DFT results

## Si$_{3}$B$_{10}$C (space group Cm)
r2SCAN+rVV10 results
magnetic moment: 0.0 μ_B/atom

## AsP (space group P2$_{1}$3)
DFT (r2SCAN) results
G: 20 GPa
tensile modulus: 52 GPa

## HfRu$_{2}$Se$_{6}$ (space group Pbca)
r2SCAN+rVV10 results
mass density: 8.10 g/cm^3
energy relative to the most stable decomposition products: 233 meV atom⁻¹
atomization energy per atom: 4.68 eV atom⁻¹
electronic DOS g(E$_{F}$): 0.05 per eV per atom

## Sr$_{3}$LaWN$_{5}$ (space group P-1)
DFT (r2SCAN) results
mass density: 6.13 g/cm^3
energy relative to the most stable decomposition products: 77 meV atom⁻¹
atomization energy per atom: 5.30 eV atom⁻¹